[r2SCAN] WRh7 [Cmmm]: magnetization M = 0.0 μ_B/atom
[r2SCAN] La4RhAu3 [Pmm2]: magnetization M = 0.0 μ_B/atom
[r2SCAN+rVV10] Y10S19 [P42/n]: magnetization M = 0.0 μ_B/atom
[r2SCAN+rVV10] RbC3O3 [C2/m]: magnetization M = 0.0 μ_B/atom
[r2SCAN+rVV10] CuCd2AlTe4 [Pmn21]: magnetization M = 0.0 μ_B/atom
[r2SCAN] Ca2OsSi2 [C2/m]: magnetization M = 0.0 μ_B/atom
[r2SCAN+rVV10] B11 TiCu: magnetization M = 0.0 μ_B/atom
[r2SCAN] CaAgF4 [I4/mcm]: magnetization M = 0.0 μ_B/atom
[r2SCAN+U] Ba3FeSbO7 [I4mm]: magnetization M = 0.0 μ_B/atom
[r2SCAN] HoNiAl [P-62m] (remark: 4f moments left out): magnetization M = 0.0 μ_B/atom
[r2SCAN] Ca5MgO6 [C2/m]: magnetization M = 0.0 μ_B/atom
[r2SCAN] chalcopyrite CuAlTe2: magnetization M = 0.0 μ_B/atom